Simulation summary

PdRb₂BrCl₃ in Amm2, #38 / r2SCAN+rVV10 / average QTAIM atomic volume of Rb 27.0 Å^3 / average QTAIM atomic volume of Pd 22.7 Å^3 / average QTAIM atomic volume of Br 37.5 Å^3 / average QTAIM atomic volume of Cl 31.5 Å^3
Rb2Pb2USe6 in C2/m / r2SCAN+rVV10 / average QTAIM atomic volume of Rb 29.5 Å^3 / average QTAIM atomic volume of Pb 26.1 Å^3 / average QTAIM atomic volume of U 18.9 Å^3 / average QTAIM atomic volume of Se 37.9 Å^3